DFT results

* LaLuO3 in P-6m2: DFT (PBEsol) static permittivity 14 [observed: LaLuO3 (perovskite, Pnma): static permittivity 22 (single crystal)]
* tetragonal Na2BaSiS4 in I-42m, #121: DFT (r2SCAN) static permittivity 9
* CsRbLu2O4 in P-6m2: DFT (r2SCAN) static permittivity 15
* Na2HgSnSSe3 in Cm: DFT (r2SCAN) (remark: doubtful) static permittivity 11